DFT results

formula & space group & system & theory & result \\
\hline
orthorhombic LaCoInGaBi & Pmmm & superlattice with 1/1 periodicity & vdW-DF & density of states within about 0.4 eV of the Fermi level 0.711 states/eV per atom; shear modulus (Hill average) 21.81 GPa; Young's modulus (Hill average) 57.35 GPa; Poisson's ratio (Hill average) 0.315; longitudinal speed of sound in a polycrystal 3.300 km/s; transverse speed of sound in a polycrystal 1.715 km/s \\
monoclinic HfZrCdC & C2/m & superlattice with 2/2 periodicity & r²SCAN & energy of formation -0.70 eV per atom \\